crystal; system; method; remark; Bader charge on Ne [e]; displacement of the most displaced atom of the amorphous host [Å]; strain energy stored in the glass [eV]
organosilicate glass (SiCOH) with one methyl group to three Si (modelled as Si30C10O55H30); one Ne atom, at one cell's bottleneck, in a ring of 13 Si and 13 O atoms, centred 1.55 Å from the nearest atom of the undisturbed glass, closest contact Ne to H 2.25 Å, at the transition state; r2SCAN+rVV10; the glass is a bond-switching model; -0.02; 0.83; 0.13
hydrogenated amorphous silicon carbide (SiC:H) with 42% H (modelled as Si40C44H60); one Ne atom, at one cell's bottleneck, in a ring of 12 Si and 12 C atoms, centred 1.52 Å from the nearest atom of the undisturbed glass, closest contact Ne to H 1.95 Å, at the transition state; r2SCAN+rVV10; the glass is a bond-switching model; -0.06; 0.50; 0.37
amorphous SiO2 of low density; one Ne atom, at one cell's bottleneck, centred 2.95 Å from the nearest atom of the undisturbed glass, closest contact Ne to O 2.96 Å, at the transition state; r2SCAN+rVV10; "the glass is a bond-switching model; the top is approximate, as no saddle converged"; -0.01; 0.01; 0.00
hydrogenated amorphous carbon (a-C:H, 36 at.% H, C₉₆H₅₄ cell); one Ne atom, transition state at a single cell's bottleneck: centre to nearest atom of the empty glass 1.65 Å, shortest guest–glass separation Ne···H 1.85 Å; r2SCAN+rVV10; the glass is a bond-switching model; -0.04; 0.37; 0.21
amorphous-phase HfO₂; one Ne atom, at rest in the lowest-energy site of one cell, centered 2.33 Å from the nearest atom of the pristine glass, shortest contact Ne–O 2.44 Å; r2SCAN+rVV10; "a learned potential made the glass; bonds of the glass change; a structure isn't fully relaxed"; -0.05; 0.70; 0.09